Calculated properties

PBEsol gives the band of the symmetric Si-H stretch of SiH2 bonded to C and Ge (one mode per cell) at the reacting site after the step SiH3CH3(g) → SiH2CH3* + H* (at neighbouring atoms of two dimers in one row (bare Si and bare Ge)) on clean Si(001)-2×1 (2.4 nm² cell) (remark: the product may have lower forms) a harmonic wavenumber of 2135 cm-1.

rev-vdW-DF2 gives the band of the antisymmetric C-H stretch of CH3 bonded to C (5 modes per cell) at the reacting site after the step N-H* + Hf(NEtMe)4 → N-Hf(NEtMe)3* + HNEtMe on alpha-cristobalite SiO2 (101) surface carrying 4.9 × 10¹⁴ NH2/cm² (1.6 nm² surface cell) (remark: such values missed their lab check in r2SCAN+rVV10; one of several forms of this termination; the product may have lower forms) a harmonic wavenumber (intensity-weighted mean) of 3001 cm-1.